Calculations on hexagonal close-packed platinum (+4.5% biaxial strain in the (0001) plane, other dimensions held) with PBEsol (remark: without LO-TO splitting) yield a highest optical phonon frequency at Γ of 148 cm⁻¹.